Y3PdZn2 (P4/mmm) by r²SCAN → out-of-plane (c-axis) ρλ product 21.18 10⁻¹⁶ Ω m²
Hf2TiS2Se4 (C2/m) by optPBE-vdW → theoretical band gap E_g 0.17 eV
CaAuSb (P63mc), -1.2% uniaxial strain along [1-100] by PBEsol → lowest optical-branch frequency at the BZ center (negative for an imaginary mode) 51.29 cm^-1
ordered Ba0.5Sr1.5H3Br (Cm) by PBEsol → bulk modulus K 37 GPa
BaAgCuAs2 (I-4m2) by OFR2 → average volume per atom 21.4 A^3/atom
Al3NP2 (P-4m2), +3% uniaxial strain along [001], other dimensions held by r2SCANh → theoretical band gap E_g 1.11 eV
2H-tantalum(IV) sulfide, +3% uniaxial strain along [11-20], other dimensions held by LDA → theoretical band gap E_g 0.00 eV
Au3Ag2In (P-6m2), +0.75% shear strain between [11-20] and [0001] by HSE06 → density of states within about 0.2 eV of the Fermi energy 0.225 states/eV per atom, E_strained − E_unstrained 0.046 meV/atom, shear stress 0.129 GPa
Hf2IrCo3 (R-3m) by HISS (remark: doubtful: the cells may be in different spin or electronic states, so their differences needn't come from the stated change) → average volume per atom 15.2 A^3/atom
BaRhSi3 (I4mm) by SevenNet-0 (machine-learned potential) → bulk modulus K 91 GPa
CoNi3Cu2Sn2 (Fmmm), at 6 GPa by PBEsol → lowest optical-branch frequency at the BZ center (negative for an imaginary mode) 78.16 cm^-1
ordered PbGe0.5Sn0.5 (Pmm2), at 1.5 GPa by PBEsol → average volume per atom 33.5 A^3/atom
TiRhSi (P63/mmc) by PBEsol → average volume per atom 13.7 A^3/atom
Sc2NiBi (Amm2) by PBEsol → ΔH_f -0.48 eV/atom
TaVC2 (P4/mmm) by HSE06 → average volume per atom 10.0 A^3/atom
SrMg2InAl (I4mm) by PET-OMAD-S (machine-learned potential) → elastic modulus C44 29.81 GPa, ν (Hill average) 0.327
GeAl2ZrO6 (P-3m1) by PBEsol → ΔH_f -2.57 eV/atom
AuSi2P3 (Imm2) by optPBE-vdW (remark: doubtful: it includes the strain energy of another functional's geometry) → ΔH_f -0.11 eV/atom
In4Co4BiSb3 (P-43m), +1% uniaxial strain along [110] by PBEsol → density of states within about 0.4 eV of the Fermi energy 0.751 states/eV per atom, E_strained − E_unstrained 0.626 meV/atom, uniaxial stress (tension positive) 1.040 GPa
Ga4AlN4As (I-4m2), at 20 GPa by r2SCAN+SOC → average volume per atom 11.7 A^3/atom
Pd2PtCu (P4/mmm), on the lattice of Pd2PtAu by r²SCAN → density of states within about 0.2 eV of the Fermi energy 1.477 states/eV per atom, average Fermi velocity 2.580 10⁵ m/s
HfTi2Ru3 (P4/mmm) by r²SCAN (remark: without LO-TO splitting) → ω_max(Γ) 359 cm^-1
MgIrAgIn (F-43m) by HSE06 → bulk modulus K 124 GPa
ordered In0.2Al0.8As0.8Sb0.2 (I-4m2) by PBEsol → bulk modulus K 64 GPa